silicon carbide (SiC) (P-6m2, hexagonal), -1.5% equibiaxial strain in (0001) | r2SCAN+rVV10 | energy relative to the unstrained cell 15.07 meV/atom | mean in-plane stress, positive in tension -11.69 GPa
rock-salt sodium fluoride, ε_[111] = +2%, uniaxial | PET-OMAD-S+D3(BJ) (machine-learned potential) | energy relative to the unstrained cell 1.115 meV/atom | uniaxial stress, positive in tension 1.484 GPa
Al2AsSb (P-4m2), +2% biaxial strain in the (001) plane, other dimensions held | rSCAN | energy relative to the unstrained cell 8.986 meV/atom | mean in-plane stress, positive in tension 2.669 GPa
YNaSe2 (R-3m, rhombohedral), -0.8% equibiaxial strain in (0001) | PBE | energy relative to the unstrained cell 1.024 meV/atom | mean in-plane stress, positive in tension -0.796 GPa
gallium antimonide (GaSb), +2% biaxial strain parallel to (001), zero out-of-plane strain | PBEsol | energy relative to the unstrained cell 7.054 meV/atom
GaBP2 (P3m1), +3% biaxial strain in the (0001) plane | PBE | energy relative to the unstrained cell 20.96 meV/atom | mean in-plane stress, positive in tension 6.497 GPa
graphite (carbon) (P63/mmc, hexagonal), -1% equibiaxial strain in (0001) | LDA | energy relative to the unstrained cell 6.995 meV/atom | mean in-plane stress, positive in tension -13.90 GPa
HgNa2O2 (I4/mmm, tetragonal), -4.5% biaxial strain parallel to (001), zero out-of-plane strain | PBEsol | energy relative to the unstrained cell 22.17 meV/atom | mean in-plane stress, positive in tension -5.728 GPa
rock-salt YS (Fm-3m), +2% uniaxial strain along [110] | PET-OMat-S (machine-learned potential) | energy relative to the unstrained cell 0.876 meV/atom | uniaxial stress, positive in tension 0.795 GPa
bismuth oxyselenide (Bi2O2Se) (I4/mmm, tetragonal), +1.5% equibiaxial strain in (001) | PBEsol | energy relative to the unstrained cell 4.794 meV/atom | mean in-plane stress, positive in tension 2.912 GPa
ordered Sc0.5Ga0.5N (R-3m, rhombohedral), +2% biaxial strain parallel to (0001), zero out-of-plane strain | PBE | energy relative to the unstrained cell 12.80 meV/atom | mean in-plane stress, positive in tension 9.456 GPa
zinc aluminate spinel, ε_[001] = +1.6%, uniaxial | PBEsol+D3 | energy relative to the unstrained cell 1.358 meV/atom | uniaxial stress, positive in tension 2.933 GPa
ordered Si0.5Ge0.25Sn0.25 (P-4m2, tetragonal), +1% equibiaxial strain in (001) | LDA | energy relative to the unstrained cell 1.788 meV/atom | mean in-plane stress, positive in tension 1.219 GPa
zinc selenide (ZnSe), +2% equibiaxial strain in (001) | PET-OMat-S+D3(BJ) (machine-learned potential) | energy relative to the unstrained cell 4.008 meV/atom | mean in-plane stress, positive in tension 1.383 GPa
Ge2SiC (P-4m2, tetragonal), under uniaxial strain of -3% in the [001] direction, other dimensions fixed | PET-MAD-S 1.6 (machine-learned potential) | energy relative to the unstrained cell 9.816 meV/atom | uniaxial stress, positive in tension -6.481 GPa
2H-LiNbS2 (P63/mmc), -1% uniaxial strain along [0001] | PET-MAD-S 1.6 (machine-learned potential) | energy relative to the unstrained cell 0.629 meV/atom | uniaxial stress, positive in tension -1.299 GPa
antifluorite magnesium silicide, under uniaxial strain of +1.6% in the [111] direction, other dimensions fixed | PBE | energy relative to the unstrained cell 1.888 meV/atom | uniaxial stress, positive in tension 1.711 GPa
ordered Mg0.5Zn0.5S0.5Se0.5 (Pmm2, orthorhombic), +1.6% equibiaxial strain in (010) | PET-OMat-S (machine-learned potential) | energy relative to the unstrained cell 3.734 meV/atom | mean in-plane stress, positive in tension 1.564 GPa
α-tin (Fd-3m, cubic), -1% equibiaxial strain in (001) | PET-OMAD-S (machine-learned potential) | energy relative to the unstrained cell 1.303 meV/atom | mean in-plane stress, positive in tension -0.586 GPa
gallium phosphide (GaP), +1.6% equibiaxial strain in (001) | PET-OMAD-S (machine-learned potential) | energy relative to the unstrained cell 3.637 meV/atom | mean in-plane stress, positive in tension 1.823 GPa
NaCl-type barium selenide, under uniaxial strain of -1.5% in the [110] direction, other dimensions fixed | PET-MAD-S 1.6 (machine-learned potential) | energy relative to the unstrained cell 1.822 meV/atom | uniaxial stress, positive in tension -1.088 GPa
Al3Pt2 (P-3m1, trigonal), under uniaxial strain of +1% in the [0001] direction, other dimensions fixed | MACE-MPA-0 (machine-learned potential) | energy relative to the unstrained cell 1.313 meV/atom | uniaxial stress, positive in tension 2.558 GPa
antifluorite rubidium selenide, +1.5% equibiaxial strain in (001) | SevenNet-0 (machine-learned potential) | energy relative to the unstrained cell 1.602 meV/atom | mean in-plane stress, positive in tension 0.379 GPa
NaInO2 (R-3m), +3.6% biaxial strain in the (0001) plane | LDA | energy relative to the unstrained cell 26.07 meV/atom | mean in-plane stress, positive in tension 9.156 GPa